Simulation summary

Calculations on SiI adsorbed on Si-terminated MnP-type RhSi(011) (axes b < a < c) with RPBE//rev-vdW-DF2 (remark: the same calculation in rev-vdW-DF2 missed its lab check; some starts fell apart, so it may be short-lived) yield a formation energy (gas-phase references: SiH4, HI, H2) of -1.23 eV. With optB88-vdW//rev-vdW-DF2, we obtain for adsorbed cyclic C(CC)CCHCHCH on the IrAl(110) surface exposing both Al and Ir (remark: the same calculation in rev-vdW-DF2 missed its lab check) a formation energy referenced to gas-phase CH4 and H2 of 9.33 eV. Calculations on interstitial C near the interface of SiO2 on the polar faces of 4H-SiC (2.1 Å into the amorphous SiO2 from interface 1, the Si face, (0001), of 4H-SiC against SiO2, bonded to 1 O at charge +2, bonded to 1 H + 1 O + 1 Si at charge -1, Fermi level at the VBM of 4H-SiC, against graphite) with HISS (remark: one site in one model; the defect moves or rebonds away from this site; not checked against measurements) yield a ΔHf (q = 0) of 2.80 eV and a ΔHf (q = -1) of 6.91 eV. Calculations on EtCp adsorbed on Ni/Si-terminated NiSi(010) (axes b < a < c) with optB88-vdW//rev-vdW-DF2 (remark: the same calculation in rev-vdW-DF2 missed its lab check) yield a formation energy referenced to gas-phase CH4 and H2 of 5.22 eV.